How well do first-principles methods describe 5H-BaIrO3 (C2/m)?

Density: calculated: DFT (r2SCAN) 9.07 g/cm³ | expt.: 9.08 g/cm³ (5H, crystallographic density)